Calculated properties

When Ca-doped Al$_{17}$Ga$_{19}$N$_{36}$ is calculated with HSE06 with charge correction, and PBE+U band edges corrected to HSE06, the trap energy measured from the top of the valence band is 1.025 eV.
We ran r2SCAN+rVV10 on the (3 3 1) surface of BaPd in Fm$\bar{3}$m and found that its work function φ is 2.1 eV.
We ran r2SCAN+rVV10 on Th$_{2}$PtSnGe$_{2}$ in Imm2 and found that its mean atomic volume is 24 Å³/atom.
We ran G0W0 with the Wannier-Mott model (from r2SCAN) on tetragonal BiOBr and found that its lowest direct exciton energy (G0W0+BSE) is 3.83 eV.